{"formula": "F dopant at the O site of amorphous Ga-Zn-O with cation ratio Ga:Zn = 5:1", "case": "average over sites", "xc": "HSE06 (relaxed in HSE06)", "remark": "a learned potential made the glass; not checked against measurements; the sites that gave a value needn't be typical", "reaction energy ΔE for V_O (charge 0) + ½F2 → filled site (charge +1) with E_F at the conduction band minimum (negative if favourable) [eV]": -3.61, "reaction energy ΔE for V_O (charge +2) + ½F2 → filled site (charge +1) with E_F at the conduction band minimum (negative if favourable) [eV]": -5.19}